Simulation summary

Within DFT-r2SCAN, Ba₂Au₃ZnSn₄ in P4̄m2, tetragonal is found to have a resistivity–mean free path product along the worst axis of 40.2 ×10⁻¹⁶ Ω m².